Simulation summary

| Crystal | Symmetry | Case | Theory | Result |
|---|---|---|---|---|
| W2Ru5BeB2 | P4/mbm | - | DFT (r2SCAN) | volume 12 Å³/atom |
| α-AlF3 | - | face: (0 0 1) | DFT (r2SCAN) | mean surface energy of the equilibrium shape 1.11 J/m²; share of the equilibrium shape on its main form of face 29 %; flatness of the equilibrium shape 1; elongation of the equilibrium shape 1.02; sphericity of the equilibrium shape 0.96; formation energy of a 5 nm particle -3.777 eV per atom |
| Na2O | Fm-3m | - | hybrid DFT (HSE06) | theoretical least direct gap 3.50 eV |
| MgZnGa4Te8 | P-4 | - | hybrid DFT (HSE06) | theoretical least direct gap 1.99 eV; theoretical band gap with spin-orbit coupling 1.67 eV |